Computed values

According to LAK ΔSCF on r2SCAN geometries, a Hf atom (bonded to 6 O at 1.97 to 2.37 Å and 1 N at 2.19 Å; 2.2 Å from the defect's centre; 2.7 Å into the amorphous HfO2 from the electrode's outer plane) at an O vacancy (2.0 Å into the amorphous HfO2 from the electrode's outer plane) in a stack of TaN(001)/a-HfO<sub>2</sub>/TaN(001) MIM structure with 4.8 added oxygen atoms per nm² (remark: atoms' shifts narrowly missed their lab check; one small model of the interface; the stack has a lower, rebuilt form; includes a wider rearrangement of the stack; atoms move off their sites; a final state screened by an electron from the metal, up to 1 eV under the poorly screened one; the oxide's binding energies are probably too high) has a Fermi-referenced Hf 4f binding energy of the solid minus the vacuum-referenced value for HfF<sub>4</sub> gas of -8.45 eV.